compound; symmetry; functional; remark; heat of formation [eV per atom]
Y3Au2Cu3; P-62m; PET-OMat-S (machine-learned potential); -; -0.48
V4Mn3Ru; Pmmm; MS-PBEl; -; -0.32
TaPt2S3Se3; P3m1; LDA; doubtful: it includes the strain energy of another functional's geometry; -0.60
NiCo3B2; Fmm2; PBEsol; -; -0.30